First-principles data

Compound  Space group  Case  Theory  ħω_p (Drude) [eV]
Ni3Sn4  C2/m  -  r2SCAN, from the optical spectrum  4.89
Ba4ZrNb9O18  I4/mmm  -  r2SCAN, from the optical spectrum  2.62
Zr5Ga4  P63/mcm  wavelength: 1550, thickness: 10  PBEsol, from the optical spectrum  2.73
Hf4FeN2  Cmcm  -  r2SCAN, from the optical spectrum  2.52
ScTi2Co3  P4/mmm  -  r2SCAN+rVV10, from the optical spectrum  3.93
CrGa2  C2/c  wavelength: 633, thickness: 10  r2SCAN, from the optical spectrum  3.38
La3Au2N  Cmcm  -  r2SCAN+rVV10, from the optical spectrum  2.64
Nb4Ni4Si7  I4/mmm  -  r2SCAN, from the optical spectrum  2.26